Simulation summary

At the r2SCAN+rVV10 level, a neutral Sn interstitial in AuSn2 in Fm-3m (24-atom cell) shows a density of states within about 0.4 eV of the Fermi level of 0.434 states/eV per atom.